Q: What does GGA-PBEsol give for orthorhombic Na<sub>2</sub>InGaTe<sub>4</sub> in Amm2, No. 38 (remark: without LO-TO splitting)?
A: The maximum zone-center phonon frequency (no LO-TO splitting) is 217 1/cm.

Task: estimate the PET-OMAD-S (machine-learned potential) result for Sc4IrAu2Zn in R-3m (remark: without LO-TO splitting).
Answer: maximum zone-center phonon frequency (no LO-TO splitting) 247 1/cm